DFT results

amorphous mixed oxide of indium, gallium and zinc in the atomic proportions 1:3:6, Zn atom (bonded to 4 O; 2.37 Å from the defect) at interstitial H (charge +1; as a hydroxyl; nearest metals Zn at 2.4 Å, Zn at 2.4 Å, Zn at 2.5 Å, Ga at 2.6 Å and Zn at 2.6 Å); DFT (r2SCAN) (remark: not checked against measurements; a learned potential made the glass; without the cell's charged background, about 0.2 eV higher per unit of positive charge; with the core hole its sign may differ); initial-state contribution to the Zn 1s binding energy shift from the average over Zn atoms in the defect-free film: 0.09 eV; initial-state ΔBE(Zn 1s) vs. the same atom without the defect: -0.21 eV
Ti-doped antipolar orthorhombic Pbca HfO₂ with 12.5% of the cation sites occupied by Ti, clamped to the polar phase's (111) plane at -2% biaxial strain, in its own lowest orientation, one quasi-random Hf28Ti4O64 cell; HSE06 on r2SCAN+rVV10 geometries (remark: not checked against measurements); total energy relative to the ferroelectric orthorhombic (Pca2_1) film: -17.8 meV per formula unit
rearranged model of OH-containing a-SiO₂ with HCl adsorbed at an areal density of 0.7 nm⁻², reaction HCl(g) → HCl(surface, split or whole), 1.45 nm² cell; HSE06//r2SCAN+rVV10 (remark: not checked against measurements; a rebuilt layer, which a real surface needn't reach; one patch of a glass that a learned potential made); cumulative average reaction energy up to this coverage, starting from zero: -0.53 eV
gallium phosphide (GaP), Mg-on-Ga substitution next to an O-on-P substitution, charge -1, spin 1/2, about Cs symmetry, nucleus: Ga with 3 P at 2.36 to 2.38 Å, with the most spin; DD-PBE0 on HSE06 geometries; spin density integrated over the atom's Voronoi cell: 0.386 electrons
amorphous In-Zn-O with In:Zn = 1:5, O atom (of a hydroxyl; neighbours Zn at 1.93 Å (which has 4 O), Zn at 1.93 Å (4 O); H at 1.022 Å; 1.02 Å from the defect) at interstitial H (charge -1; as a hydroxyl; nearest metals Zn at 2.4 Å, Zn at 2.6 Å, Zn at 2.7 Å, Zn at 2.9 Å and Zn at 3.0 Å); r2SCAN ΔSCF (remark: a learned potential made the glass; it may ionize in a larger cell; metals trap two of the electrons, and in HSE06 such forms are almost never as stable as charge +1; without the cell's charged background, about 0.2 eV higher per unit of positive charge); core-electron binding energy shift ΔCEBE of O 1s from the O mean in the defect-free film: 0.34 eV
the gas-phase protolysis RuOF4 + CH3OH → RuO(CH3O)F3 + HF; r2SCAN-D4//ωB97X-D3(BJ) (remark: the same calculation in ωB97M-V missed its lab check on activation energies); H(TS) − H(separated reactants) at 298 K on the singlet (S = 0) surface: -28.5 kJ mol⁻¹
gas-phase protolysis RuCp2 + CH3SH → Ru(CH3S)Cp + CpH; transition-state theory with Eckart tunneling on PW6B95-D3(BJ)//ωB97X-D3(BJ) (remark: the same calculation in ωB97M-V missed its lab check on rates; part of the path wasn't followed, so the barrier may be higher); log10 k at 100 °C (high-pressure limit, k in cm³ molecule⁻¹ s⁻¹): -37.9; log10 k at 200 °C (high-pressure limit, k in cm³ molecule⁻¹ s⁻¹): -32.7; log10 k at 300 °C (high-pressure limit, k in cm³ molecule⁻¹ s⁻¹): -29.3; log10 k at 400 °C (high-pressure limit, k in cm³ molecule⁻¹ s⁻¹): -26.9
transition state of the gas-phase protolysis MoO2I2 + (CH3)2NNH2 → MoO2(CH3N(CH3)NH)I + HI, singlet path; ωB97X-D3(BJ); forming H–I bond length: 2.11 angstrom; MBO of the forming H–I bond: 0.49